crystal & space group & system & functional & remark & result \\
\hline
Ti2WNi & Fm-3m & neutral Ti-on-Ni antisite, 32-atom cell & r²SCAN & - & D(E) averaged from about 0.4 eV below to about 0.4 eV above E$_{F}$ 0.695 states/eV per atom \\
tetragonal Zn$_{4}$Mg$_{4}$Ba$_{3}$ & I-42m & K at the Ba position, substituted fraction x = 1/9 & vdW-DF-C09 & - & D(E) averaged from about 0.4 eV below to about 0.4 eV above E$_{F}$ 0.767 states/eV per atom \\
orthorhombic AlCr$_{2}$VB$_{4}$ & Pmmm & Zr at the vanadium position, substituted fraction x = 1/4 & optB86b-vdW & - & D(E) averaged from about 0.4 eV below to about 0.4 eV above E$_{F}$ 0.400 states/eV per atom \\
rhombohedral Al$_{2}$Ti$_{5}$N$_{3}$ & R-3m & - & r²SCAN & - & D(E) averaged from about 0.4 eV below to about 0.4 eV above E$_{F}$ 0.440 states/eV per atom \\
monoclinic Al$_{4}$Mo & Cm & Ag at the Mo position (11-fold site), substituted fraction x = 1/6 & HSE & - & D(E) averaged from about 0.4 eV below to about 0.4 eV above E$_{F}$ 0.175 states/eV per atom \\
trigonal In$_{2}$Ag$_{7}$Au$_{3}$ & P3m1 & neutral missing In atom (next to 6 Ag and 6 In), supercell size: 48 atoms & r2SCAN+rVV10 & - & D(E) averaged from about 0.4 eV below to about 0.4 eV above E$_{F}$ 0.285 states/eV per atom \\
trigonal AgCo & P-3m1 & Au at the Ag position, substituted fraction x = 1/18 & r²SCAN & doubtful: the cells may differ in a second way, such as a distortion that only some of them made, so their differences needn't come from the stated change & D(E) averaged from about 0.4 eV below to about 0.4 eV above E$_{F}$ 0.614 states/eV per atom; spin polarization around the Fermi energy -57.41 %; net spin magnetization integrated over the cell 33.83 μ_B; maximum local spin moment 2.063 μ_B \\
tetragonal NbScGe & I4/mmm & neutral Ge-on-Sc antisite defect, supercell size: 30 atoms & r²SCAN & - & D(E) averaged from about 0.4 eV below to about 0.4 eV above E$_{F}$ 0.696 states/eV per atom \\
tetragonal InZn$_{2}$Y$_{2}$ & P4/mbm & neutral Zn-on-In antisite defect, supercell size: 30 atoms & r²SCAN & - & D(E) averaged from about 0.4 eV below to about 0.4 eV above E$_{F}$ 0.697 states/eV per atom \\
LaTiO3 & R-3c & neutral O interstitial, 30-atom cell & GGA-PBEsol & - & D(E) averaged from about 0.4 eV below to about 0.4 eV above E$_{F}$ 0.358 states/eV per atom \\
cubic WFr$_{2}$F$_{6}$ & Fm-3m & - & TM & doubtful: the average over energy may be far from the value at the Fermi level itself, and can even change the other way & D(E) averaged from about 0.4 eV below to about 0.4 eV above E$_{F}$ 0.934 states/eV per atom \\
orthorhombic AlPdPt & Pnma & - & r2SCAN+SOC & - & D(E) averaged from about 0.4 eV below to about 0.4 eV above E$_{F}$ 0.330 states/eV per atom \\
Ni2Cu & I41/amd & - & HSE & - & D(E) averaged from about 0.4 eV below to about 0.4 eV above E$_{F}$ 0.382 states/eV per atom; spin polarization around the Fermi energy -40.40 %; maximum local spin moment 0.825 μ_B \\
A15 triniobium germanide & Pm-3n & Rh at the Ge position, substituted fraction x = 1/8 & r²SCAN & - & D(E) averaged from about 0.4 eV below to about 0.4 eV above E$_{F}$ 0.934 states/eV per atom \\
orthorhombic Nb$_{2}$C (niobium hemicarbide) & Pbcn & Ta at the Nb position, substituted fraction x = 1/16 & mBEEF & - & D(E) averaged from about 0.4 eV below to about 0.4 eV above E$_{F}$ 0.493 states/eV per atom \\
monoclinic Cu$_{5}$Pt$_{3}$Ni$_{3}$W & Cm & - & r²SCAN & doubtful: the average over energy may be far from the value at the Fermi level itself, and can even change the other way & D(E) averaged from about 0.4 eV below to about 0.4 eV above E$_{F}$ 0.545 states/eV per atom \\
Zr2B & R3m & neutral Zr vacancy (site 1 of 4), 24-atom cell & DFT-LDA & - & D(E) averaged from about 0.4 eV below to about 0.4 eV above E$_{F}$ 0.825 states/eV per atom \\
D022 TaPd3 & I4/mmm & Au substituting for Pd (site 2 of 2), 1 in 27 & DFT-LDA & - & D(E) averaged from about 0.4 eV below to about 0.4 eV above E$_{F}$ 0.415 states/eV per atom \\
Al5BN3As3 & P3m1 & Te substituting for As (site 3 of 3), 1 in 12 & HSE & - & D(E) averaged from about 0.4 eV below to about 0.4 eV above E$_{F}$ 0.084 states/eV per atom \\
cubic PtZr$_{3}$ & Pm-3n & - & HSE & - & D(E) averaged from about 0.4 eV below to about 0.4 eV above E$_{F}$ 0.704 states/eV per atom \\
trigonal Nb$_{2}$TaSiC$_{4}$ & P3m1 & neutral C self-interstitial, supercell size: 32 atoms & DFT-LDA & - & D(E) averaged from about 0.4 eV below to about 0.4 eV above E$_{F}$ 0.365 states/eV per atom \\
La4SbAs2Te & P2/m & Se substituting for Te, 1 in 4 & r²SCAN & - & D(E) averaged from about 0.4 eV below to about 0.4 eV above E$_{F}$ 0.307 states/eV per atom \\
orthorhombic CuNpCsS$_{3}$ & Cmcm & Co at the Cu position, substituted fraction x = 1/6 & HSE & - & D(E) averaged from about 0.4 eV below to about 0.4 eV above E$_{F}$ 0.001 states/eV per atom; net spin magnetization integrated over the cell 20 μ_B; maximum local spin moment 2.910 μ_B \\
Sc8C2N3 & C2/m & P substituting for C, 1 in 4 & r²SCAN & - & D(E) averaged from about 0.4 eV below to about 0.4 eV above E$_{F}$ 0.447 states/eV per atom \\
Al2PAs & C2/m & - & r2SCAN+SOC & - & D(E) averaged from about 0.4 eV below to about 0.4 eV above E$_{F}$ 0.167 states/eV per atom \\
tetragonal BiCuPd$_{6}$ & P4/mmm & - & rev-vdW-DF2 & - & D(E) averaged from about 0.4 eV below to about 0.4 eV above E$_{F}$ 0.925 states/eV per atom \\
rhombohedral Sn$_{2}$Te$_{3}$ & R-3m & neutral B interstitial, supercell size: 35 atoms & DFT-LDA & - & D(E) averaged from about 0.4 eV below to about 0.4 eV above E$_{F}$ 0.478 states/eV per atom \\
tetragonal ZnY$_{3}$ & P4/mmm & neutral missing Y atom (4-fold site), supercell size: 32 atoms & HSE & - & D(E) averaged from about 0.4 eV below to about 0.4 eV above E$_{F}$ 1.027 states/eV per atom \\
Sc2Pt3Al & R-3m & - & r2SCAN+rVV10 & - & D(E) averaged from about 0.4 eV below to about 0.4 eV above E$_{F}$ 0.491 states/eV per atom \\
monoclinic VTi$_{3}$Hf$_{2}$N$_{6}$ & Pm & - & HSE & - & D(E) averaged from about 0.4 eV below to about 0.4 eV above E$_{F}$ 0.251 states/eV per atom; spin polarization around the Fermi energy -8.45 %; maximum local spin moment 2.005 μ_B \\
monoclinic Sc$_{6}$Te$_{2}$Se & C2/m & neutral Se self-interstitial, supercell size: 27 atoms & HSE & - & D(E) averaged from about 0.4 eV below to about 0.4 eV above E$_{F}$ 0.527 states/eV per atom \\
B2 ruthenium monoaluminide & Pm-3m & Re at the Al position, substituted fraction x = 1/16 & HSE & - & D(E) averaged from about 0.4 eV below to about 0.4 eV above E$_{F}$ 0.490 states/eV per atom \\